Calculated properties

1. substitutional Ti on one Si site 4.4 Å below the Si-terminated C54-TiSi2(111) surface, axes a < b < c: rev-vdW-DF2 (remark: the clean surface is partly reconstructed) Ti z-coordinate relative to the top atoms of the clean slab (positive towards vacuum) -4.37 Å, displacement Δr of Ti from its nominal lattice site 0.09 Å, Ti–Si nearest-neighbour distance 2.53 Å, d_Ti–Ti (Ti atom to closest Ti) 2.63 Å, Ti Bader charge 0.87 e, maximum displacement of the host atoms 0.14 Å
2. Ti in place of one Si atom 4.5 Å below the Mo/Si-terminated tetragonal MoSi2(110) surface: rev-vdW-DF2 Ti z-coordinate relative to the top atoms of the clean slab (positive towards vacuum) -4.49 Å, displacement Δr of Ti from its nominal lattice site 0.06 Å, Ti–Si nearest-neighbour distance 2.62 Å, Ti–Mo nearest-neighbour distance 2.62 Å, Ti Bader charge 1.15 e, maximum displacement of the host atoms 0.07 Å
3. substitutional Ti on the Ni site 4.4 Å below the Ni-terminated δ-Ni2Si(100) surface, axes b < a < c: rev-vdW-DF2 Ti z-coordinate relative to the top atoms of the clean slab (positive towards vacuum) -4.20 Å, displacement Δr of Ti from its nominal lattice site 0.20 Å, Ti–Ni nearest-neighbour distance 2.52 Å, Ti–Si nearest-neighbour distance 2.55 Å, Ti Bader charge 1.23 e, maximum displacement of the host atoms 0.31 Å
4. titanium replacing one silicon atom in the topmost atomic plane of the nickel/silicon-terminated (010) surface of NiSi, axes b < a < c: rev-vdW-DF2 Ti z-coordinate relative to the top atoms of the clean slab (positive towards vacuum) 0.18 Å, displacement Δr of Ti from its nominal lattice site 0.42 Å, Ti–Ni nearest-neighbour distance 2.37 Å, Ti–Si nearest-neighbour distance 2.74 Å, Ti Bader charge 1.19 e, maximum displacement of the host atoms 0.16 Å
5. substitutional Ti at a lattice site 5.2 Å below the ferromagnetic Ni(100) surface: rev-vdW-DF2 Ti z-coordinate relative to the top atoms of the clean slab (positive towards vacuum) -5.16 Å, displacement Δr of Ti from its nominal lattice site 0.03 Å, Ti–Ni nearest-neighbour distance 2.47 Å, Ti Bader charge 1.27 e, change in the slab's magnetic moment -3.7 μB, maximum displacement of the host atoms 0.07 Å
6. Ti in place of one Al atom 5.3 Å below the Al-terminated Al3Ta(110) surface: rev-vdW-DF2 Ti z-coordinate relative to the top atoms of the clean slab (positive towards vacuum) -5.31 Å, displacement Δr of Ti from its nominal lattice site 0.03 Å, Ti–Al nearest-neighbour distance 2.73 Å, Ti–Ta nearest-neighbour distance 2.85 Å, Ti Bader charge 0.92 e, maximum displacement of the host atoms 0.05 Å
7. Si-terminated NbSi2(10-12) surface with one Si atom at 4.1 Å depth replaced by Ti: rev-vdW-DF2 Ti z-coordinate relative to the top atoms of the clean slab (positive towards vacuum) -4.03 Å, displacement Δr of Ti from its nominal lattice site 0.16 Å, Ti–Si nearest-neighbour distance 2.64 Å, Ti–Nb nearest-neighbour distance 2.70 Å, Ti Bader charge 1.03 e, maximum displacement of the host atoms 0.21 Å